Simulation summary

orthorhombic Eu<sub>2</sub>SnS<sub>4</sub> in Pbam | r²SCAN | magnitude of the Eu spin magnetic moment with spin-orbit coupling: 6.64 μ_B
tetragonal MgPt<sub>2</sub>Ag in I4/mmm | r²SCAN | formation energy per atom: -0.5 eV per atom